| Compound | Case | Functional | Remark | co-adsorption energy of the two reactant molecules (negative if bound) [eV] | Overall reaction energy (isolated reactants to isolated products) [eV] | Overall reaction energy at the best site identified (reactants and products both separated) [eV] | ΔE<sub>rxn</sub> from isolated reactants to adsorbed products (before desorption) [eV] |
|---|---|---|---|---|---|---|---|
| low-quartz SiO<sub>2</sub> (0001) surface covered with geminal silanols at 9.7 OH groups per nm² | etch step (*O)2Si(OH)2 + H2O(g) + H2O(g) → (*O)Si(OH)3 + *OH + H2O(g) (H2O breaking the Si-O back bond, with a second H2O as the proton's relay), in-plane cell area of 1.44 nm² | r2SCAN+rVV10 | not checked against measurements | -1.16 | 0.81 | 0.04 | 0.14 |